Simulation summary

When neutral V_O (site 2 of 3) in Ruddlesden–Popper Zr₂Ba₃O₇ (24-atom cell, from the pure elements) is calculated with PBE (remark: doubtful: it includes the strain energy of another functional's geometry), the formation energy is 6.3 eV.

We ran PBE on IrPdGe (space group Pm, #6) and found that its density of states within about 0.4 eV of the Fermi level is 0.592 states/eV per atom.

We ran PBEsol on a (112̄0)-oriented CdSnTe₂ surface (space group R3̄m, #166) (8.7 Å film) and found that its ionization energy is 4.4 eV.

We ran LAK on ordered Na₀.₅Li₀.₅Ta₀.₅Nb₀.₅O₃ (space group R3, #146) (remark: doubtful: it includes the strain energy of another functional's geometry) and found that its energy of mixing from Li2TaNbO6 and Na2TaNbO6 in the R3 structure is 14.87 meV/atom.

We ran PBEsol on ordered AlP₀.₇₅As₀.₂₅ (space group Cm, #8) and found that its static dielectric constant is 11.

We ran PBE on vanadium replacing tungsten in Al₄W (space group I4/m, #87) (1 in 5) and found that its lattice constant a is 6.536 Å, its lattice constant c is 3.603 Å, its mean distance from the doped site to its 12 nearest neighbours is 2.776 Å and its change in volume per atom is -0.182 %.

We ran PBEsol on Na2Se3 (space group Cmc21) and found that its volume is 24 Å³/atom.

We ran SevenNet-l3i5 (machine-learned potential) on Ga_Pb in ZnPbS₂ (space group P6₃mc, #186) (1 in 8) (remark: doubtful: it includes the strain energy of another functional's geometry) and found that its substitution energy is -0.3 eV.